Calculated properties

When TlPb2NpBr8 in P2/m is calculated with r²SCAN+rVV10, the nearest neighbours (Np–Br) is 2.88 Å, the nearest neighbours (Pb–Br) is 2.94 Å and the nearest neighbours (Tl–Br) is 3.21 Å.
When Sc6TeSe3S2 in C2/m is calculated with r2SCAN meta-GGA, the nearest neighbours (Sc–S) is 2.56 Å, the nearest neighbours (Sc–Se) is 2.62 Å and the nearest neighbours (Sc–Te) is 2.87 Å.
When La3Ir2Pd2Ge4 in Immm is calculated with r2SCAN meta-GGA, the nearest neighbours (Ir–Ge) is 2.47 Å, the nearest neighbours (Pd–Ge) is 2.51 Å, the nearest neighbours (La–Ge) is 3.25 Å and the nearest neighbours (La–Pd) is 3.25 Å.
We ran r²SCAN+U on MgMn2(PO4)2F2 in P1 and found that its nearest neighbours (P–O) is 1.52 Å, its nearest neighbours (Mn–F) is 1.83 Å, its nearest neighbours (Mn–O) is 1.84 Å and its nearest neighbours (Mg–F) is 1.97 Å.
We ran r2SCAN meta-GGA on SmCu2Sn2 in P4/nmm and found that its nearest neighbours (Cu–Sn) is 2.50 Å and its nearest neighbours (Sm–Sn) is 3.33 Å.
We ran r2SCAN meta-GGA on ScNi3Ga2 in P6/mmm and found that its nearest neighbours (Ni–Ga) is 2.39 Å and its nearest neighbours (Sc–Ga) is 2.90 Å.
We ran r2SCAN meta-GGA on Pd12GaBi3 in P4/mmm and found that its nearest neighbours (Pd–Ga) is 2.73 Å, its nearest neighbours (Pd–Pd) is 2.73 Å and its nearest neighbours (Pd–Bi) is 2.86 Å.
When Hf3InN in Cmcm is calculated with r2SCAN meta-GGA, the nearest neighbours (Hf–N) is 2.22 Å and the nearest neighbours (Hf–In) is 2.98 Å.
We ran r2SCAN meta-GGA on Zr2Co3Ru in R-3m and found that its nearest neighbours (Co–Co) is 2.46 Å, its nearest neighbours (Co–Ru) is 2.53 Å and its nearest neighbours (Zr–Ru) is 2.89 Å.
We ran r2SCAN meta-GGA on CuU2Si2O10(OH)2·6H2O in P-1 and found that its nearest neighbours (H–O) is 0.97 Å, its nearest neighbours (Si–O) is 1.61 Å, its nearest neighbours (U–O) is 1.81 Å and its nearest neighbours (Cu–O) is 1.95 Å.
We ran r2SCAN meta-GGA on ZrFeAl5 in P4/mmm and found that its nearest neighbours (Fe–Al) is 2.43 Å and its nearest neighbours (Zr–Al) is 2.90 Å.
We ran r2SCAN meta-GGA on MgP2 in Cmce and found that its nearest neighbours (P–P) is 2.20 Å and its nearest neighbours (Mg–P) is 2.63 Å.
We ran r2SCAN meta-GGA on ScMg2Ag in F-43m and found that its nearest neighbours (Mg–Mg) is 2.96 Å, its nearest neighbours (Sc–Ag) is 2.96 Å and its nearest neighbours (Sc–Mg) is 2.96 Å.
We ran r2SCAN meta-GGA on Ce2Ac3UN6 in C2/m and found that its nearest neighbours (U–N) is 2.30 Å, its nearest neighbours (Ce–N) is 2.54 Å and its nearest neighbours (Ac–N) is 2.71 Å.
We ran r²SCAN+rVV10 on C22H30N2O12 in P-1 and found that its nearest neighbours (H–O) is 0.98 Å, its nearest neighbours (C–H) is 1.08 Å, its nearest neighbours (H–N) is 1.08 Å, its nearest neighbours (C–O) is 1.23 Å and its nearest neighbours (C–C) is 1.39 Å.
When Pa2CI2 in P-3m1 is calculated with r²SCAN+rVV10, the nearest neighbours (Pa–C) is 2.53 Å and the nearest neighbours (Pa–I) is 3.15 Å.
When KRuBr5 in P-1 is calculated with r²SCAN+rVV10, the nearest neighbours (Ru–Br) is 2.43 Å and the nearest neighbours (K–Br) is 3.30 Å.
We ran r2SCAN meta-GGA on VNi3Ga2 in P4/mmm and found that its nearest neighbours (Ni–Ga) is 2.47 Å and its nearest neighbours (V–Ni) is 2.55 Å.
When RaSrLaBiO6 in P-1 is calculated with r2SCAN meta-GGA, the nearest neighbours (Bi–O) is 2.10 Å, the nearest neighbours (La–O) is 2.35 Å, the nearest neighbours (Sr–O) is 2.58 Å and the nearest neighbours (Ra–O) is 2.77 Å.
We ran r2SCAN meta-GGA on Sc3Te in P21/m and found that its nearest neighbours (Sc–Te) is 2.94 Å.
We ran r2SCAN meta-GGA on Mg6RhBi2 in P-62m and found that its nearest neighbours (Mg–Rh) is 2.71 Å and its nearest neighbours (Mg–Bi) is 2.97 Å.
When Na2NpI8 in C2/m is calculated with r²SCAN+rVV10, the nearest neighbours (Np–I) is 2.98 Å, the nearest neighbours (I–I) is 3.12 Å and the nearest neighbours (Na–I) is 3.17 Å.
When Lu2FeGa8 in P4/mmm is calculated with r2SCAN meta-GGA, the nearest neighbours (Fe–Ga) is 2.46 Å, the nearest neighbours (Ga–Ga) is 2.61 Å and the nearest neighbours (Lu–Ga) is 2.93 Å.
When Cu3O2(SeO4) in Cmc21 is calculated with r2SCAN meta-GGA, the nearest neighbours (Se–O) is 1.65 Å and the nearest neighbours (Cu–O) is 1.86 Å.